DFT results

wolframite indium niobate / r²SCAN+rVV10 / net magnetization: 0.00 μB/atom